Computed values

1. interstitial Y in a-SiCN:H with 39 at.% H, charge +1, mean over cells' lowest sites: r2SCAN meta-GGA (remark: this method missed its lab check; the glass is a bond-switching model) distance from Y to its nearest atom 2.11 Å
2. nickel (Ni) (Fm3̄m), Y on Ni's site at the 1/2⟨110⟩ edge dislocation, Burgers vector 1/2⟨110⟩, line along ⟨112⟩, glide plane (111), one defect per 8.7 Å of line: RPBE distance from Y to its nearest atom (in the bulk) 2.64 Å, Löwdin charge of Y (in the bulk) -0.54 e, Hirshfeld moment of Y (in the bulk) 0.13 μB